r2SCAN meta-GGA gives interstitial N at the Si-terminated CoSi$_{2}$(111)/Ti(0001) coincidence interface (one solute atom per 0.86 nm², matched at 7:12 surface cells, rotated by 10.9°, Ti strained by -2.2% and -2.2%) (remark: this method missed its lab check; an idealized interface, with no sites tried inside the Ti; the partner has distorted; the fracture surfaces are metastable; the host has moments that may be an artifact; the interface was relaxed in a higher electronic state; the conductor would break within itself first) an effect of solute on work of separation, per solute atom, Rice-Wang (positive = cohesion-enhancing, negative = embrittling), Ti-side fracture surface carrying the solute of 0.41 eV and an areal change in interface separation energy caused by the solute, solute left on the Ti surface of 0.08 J/m2.